Computed values

AuBi2Te (#166), (11-20) surface, 8.3 Å thick film by SOGGA → work function 4.32 eV
Mg3Ga2Al (Ibam), (010) surface, 21.3 Å film by DFT (LDA) → work function 3.43 eV